optB86b-vdW gives vanadium on the Mo site (14-fold site) in tetragonal Mo3Ta2 (I4/mmm) (substituted fraction x = 1/15) (remark: doubtful: it includes the strain energy of another functional's geometry) a substitution energy of 0.21 eV.
vdW-DF2 gives As substituting for S (next to 3 Pt) in Sn2PtS2Se4 (P3m1) (1 in 8) a substitution energy of 0.42 eV.
HSE06 gives Ir_Mg in akimotoite (MgO3Si) (R-3) (substituted fraction x = 1/14) (remark: doubtful: it includes the strain energy of another functional's geometry) a substitution energy of 8.04 eV.
PBEsol predicts that Zn_Si in hexagonal BaSi2 (P6/mmm) (substituted fraction x = 1/24) has a substitution energy of -0.47 eV.
LDA predicts that Sn substituting for As in Al6N3P2As (Pm) (1 in 4) (remark: doubtful: it includes the strain energy of another functional's geometry) has a substitution energy of 2.06 eV.
HSE06 predicts that In_Al (site 2 of 2) in tetragonal Al3MgZr12 (P4/mmm) (substituted fraction x = 1/6) (remark: doubtful: it includes the strain energy of another functional's geometry) has a substitution energy of 0.14 eV.
HSE06 predicts that Zr substituting for Ta in TiTaCo2Al4 (P4mm) (1 in 4) has a substitution energy of -0.39 eV.
r²SCAN+SOC gives Cu_Ag (site 2 of 2) in tetragonal Ag3Se4Sn (I-42m) (substituted fraction x = 1/12) (remark: doubtful: it includes the strain energy of another functional's geometry) a substitution energy of -0.30 eV.